La2OsPtAl2 (Pmc2_1); r²SCAN; average volume per atom 21 Å3/atom
Cu3PSe3S (Cm); HSEsol; E_form -0.3 eV/atom
NaSr2Si2PN6 (P21/c); GGA-PBEsol; mean specific surface energy of the Wulff polyhedron 0.61 J/m2; fraction of the Wulff shape covered by the predominant {hkl} family 72 %; flatness of the minimum-surface-energy crystal shape 5.22; Wulff shape elongation 1.01; Wulff crystal sphericity 0.60; nanoparticle formation energy (size 5 nm) -0.978 eV/atom
CaCN2 (P6_3/mmc); HSE; calculated minimum direct band gap 4.84 eV
Cs2Mg5B4N8 (C2/c); r²SCAN; net magnetic moment μ 0.0 Bohr magnetons per atom
K8OsTa7O23N (P4mm); r²SCAN; net magnetic moment μ 0.0 Bohr magnetons per atom
ZnHfZrN3 (R3m); r²SCAN; E_form -1.4 eV/atom
SmNi4Si (Cmmm), (131) surface, spin-unpolarized; r²SCAN; workfunction 4.0 eV
MgBeAl3BO8 (Pmn2_1); r²SCAN; net magnetic moment μ 0.0 Bohr magnetons per atom
Y2CoRuGa2 (Pmc2_1); r²SCAN; E_form -0.5 eV/atom
MgCdSe2 (P-4m2); G₀W₀@r2SCAN; calculated G0W0 band gap 3.08 eV
Pb8Ti15TcO39N (Cm), (20-1) surface; r²SCAN (remark: may be polar); γ_surf 0.9 J/m2
In3GaO6 (Ia-3); the study of doping limits (r2SCAN, against HSE06's band edges); Fermi-level limit for hole doping, measured upward from the top of the valence band 1.01 eV; n-type pinning energy below the CBM -1.63 eV
ZnIr2S4 (Pnma), (101) surface; r²SCAN; γ_surf 0.8 J/m2
La8LuSc7SbAsSe12S8Br2 (P1), neutral v_Sc defect; r²SCAN; total magnetic moment difference (cell with one vacancy minus perfect cell) 1 μ_B
InSe (P-3m1); r²SCAN; G 11 GPa; Young's modulus 27 GPa
HfRh4Zn2 (Cmmm); r²SCAN; G 89 GPa; Young's modulus 231 GPa
KAs3O5 (C2/m); r²SCAN; mass density 3.15 g/cm3; ΔE vs. competing phases 44 meV atom⁻¹; cohesive energy of the solid 4.03 eV/atom
GaAlO3 (Pna2_1); r2SCAN+rVV10; G 93 GPa; Young's modulus 244 GPa
SrCa3Lu8O16 (Pmn21); r²SCAN; mass density 8.28 g/cm3; ΔE vs. competing phases 27 meV atom⁻¹; cohesive energy of the solid 6.79 eV/atom
Ca3Ti2O7 (Cmc2_1), (100) surface; r²SCAN; ionisation energy 4.6 eV
Cu3SbS3 (P21/c); r²SCAN; net magnetic moment μ 0.0 Bohr magnetons per atom
Cu2HgSnTe2Se2 (C2); r2SCAN+rVV10; net magnetic moment μ 0.0 Bohr magnetons per atom
TiNb2C2 (C2/c); r²SCAN; mass density 6.64 g/cm3; ΔE vs. competing phases 52 meV atom⁻¹; cohesive energy of the solid 7.24 eV/atom; N(E_F) 0.66 per eV per atom